Calculated properties

m-phase HfO₂(001) on an amorphous SiO₂ layer, added Hf atom (bonded to 6 O at 1.96 to 2.55 Å; 1.0 Å into the amorphous SiO2 from the interface) at interstitial Hf (charge +2; 1.0 Å into the amorphous SiO2 from the interface) in a stack by HSE06 (remark: one small model of the interface; includes a wider rearrangement of the stack; atoms move off their sites) → intrinsic-atomic-orbital (IAO) charge of Hf (ground state) 1.61 e